Relaxed structures from a DFT study of these cases:
- MoO2Cl2 adsorbed on a full inhibitor layer of (dimethylamino)trimethylsilane (bound by SiMe3(NMe2) → SiC5H14N* + H*; 2.7 per nm²) on bare CoSi2(111), ending in a Si-Co-Si trilayer
- the reaction MoO2Cl2 → MoO2Cl* + Cl* at a full inhibitor layer of (dimethylamino)trimethylsilane (bound by SiMe3(NMe2) → SiC5H14N* + H*; 2.7 per nm²) on bare CoSi2(111), ending in a Si-Co-Si trilayer
- MoO2Cl2 adsorbed on a full inhibitor layer of (dimethylamino)trimethylsilane (bound by SiMe3(NMe2) → SiC5H14N* + H*; 2.7 per nm²), less one molecule per cell, on bare CoSi2(111), ending in a Si-Co-Si trilayer
- the reaction MoO2Cl2 → MoO2Cl* + Cl* at a full inhibitor layer of (dimethylamino)trimethylsilane (bound by SiMe3(NMe2) → SiC5H14N* + H*; 2.7 per nm²), less one molecule per cell, on bare CoSi2(111), ending in a Si-Co-Si trilayer

They can include metastable forms and reference structures, such as a clean host or a free molecule. Learned potentials proposed many of the starting structures, and made any amorphous part.

A slab (C10Cl2Co27H30MoN2O2Si56), relaxed in r2SCAN+rVV10 with the first 27 atoms held:
130
Lattice="11.2586 0 0 -5.6293 9.7502 0 0 0 27.5" pbc="T T F"
Si 0 0 6
Si 3.753 0 6
Si 7.506 0 6
Si -1.876 3.25 6
Si 1.876 3.25 6
Si 5.629 3.25 6
Si -3.753 6.5 6
Si 0 6.5 6
Si 3.753 6.5 6
Co 0 2.167 6.766
Co 3.753 2.167 6.766
Co 7.506 2.167 6.766
Co -1.876 5.417 6.766
Co 1.876 5.417 6.766
Co 5.629 5.417 6.766
Co -3.753 8.667 6.766
Co 0 8.667 6.766
Co 3.753 8.667 6.766
Si 1.876 1.083 7.532
Si 5.629 1.083 7.532
Si 9.382 1.083 7.532
Si 0 4.333 7.532
Si 3.753 4.333 7.532
Si 7.506 4.333 7.532
Si -1.876 7.583 7.532
Si 1.876 7.583 7.532
Si 5.629 7.583 7.532
Si 7.523 2.148 9.044
Si -0.006 2.153 9.036
Si 3.732 2.175 9.049
Si -1.877 5.395 9.039
Si 1.884 5.408 9.043
Si -3.78 8.677 9.038
Si 0.014 8.672 9.039
Si 3.753 8.666 9.029
Si 5.612 5.432 9.055
Co 5.634 1.092 9.837
Co 0.002 4.323 9.826
Co 7.504 4.315 9.83
Co -1.877 7.579 9.801
Co 1.887 7.581 9.821
Co 1.855 1.075 9.886
Co 9.396 1.059 9.856
Co 3.755 4.334 9.878
Co 5.613 7.613 9.863
Si 0.003 6.492 10.512
Si 7.498 6.49 10.508
Si -1.872 9.745 10.487
Si -1.874 3.244 10.59
Si 1.876 3.256 10.637
Si 5.626 3.257 10.578
Si 3.752 6.499 10.633
Si 1.877 9.748 10.59
Si 11.254 0.006 10.702
Si 5.585 1.117 12.135
Si 9.351 1.07 12.13
Si 0.008 4.326 12.107
Si 7.482 4.341 12.145
Si -1.904 7.546 12.082
Si 1.841 7.557 12.088
Si 5.598 7.622 12.143
Si 1.826 1.096 12.185
Si 3.668 4.366 12.219
Co -1.917 9.717 12.724
Co -0.023 6.486 12.776
Co 7.485 6.497 12.809
Co 9.354 3.247 12.869
Co 5.582 3.281 12.857
Co 1.828 9.744 12.887
Co 1.838 3.256 12.954
Co 3.725 6.555 12.956
Co 11.236 0.031 13.088
Si -0.044 8.652 13.359
Si 7.475 2.18 13.489
Si -0.05 2.253 13.506
Si 3.634 8.673 13.548
Si 3.735 2.139 13.628
Si -1.848 5.39 13.567
Si 5.583 5.433 13.602
Si -3.714 8.646 13.575
Si 1.841 5.463 13.686
H 1.276 2.895 14.398
H 3.575 7.049 14.391
Mo -3.715 6.648 15.148
O -2.09 5.736 15.236
O 5.964 5.663 15.262
Cl 4.716 9.404 15.295
H 4.548 0.794 15.538
C 3.731 1.529 15.513
H 2.789 0.973 15.571
C 1.624 5.242 15.694
H 5.576 3.359 15.84
H 2.248 4.343 15.803
H 0.572 4.956 15.788
H -0.619 8.123 15.973
H 0.812 9.115 16.315
H 3.878 7.184 16.376
N 3.835 2.471 16.592
H 3.936 5.435 16.567
N 1.995 6.214 16.653
C 5.205 2.916 16.773
C 0.048 8.475 16.766
H 0.669 2.678 16.863
C 3.425 6.34 16.899
H 1.001 0.939 16.954
H 5.88 2.082 17.019
Cl -3.716 7.995 17.041
H -1.039 5.415 17.377
H -0.553 9.081 17.448
C 1.083 1.885 17.49
H 5.274 3.673 17.555
Si 0.824 7.046 17.671
Si 2.83 2.257 18.024
H 3.626 6.473 17.962
C -0.496 5.847 18.219
H 0.449 1.803 18.378
H 2.361 4.64 18.517
H -2.248 9.651 18.649
H -0.078 5.034 18.817
H -1.23 6.377 18.833
H 2.501 8.451 18.87
C 2.845 3.818 19.044
C 3.485 0.882 19.115
C 1.735 7.726 19.152
H 3.847 4.138 19.338
H 4.54 1.04 19.358
H 2.206 6.947 19.755
H 1.012 8.244 19.788
H 2.282 3.631 19.963
H 2.932 0.858 20.058
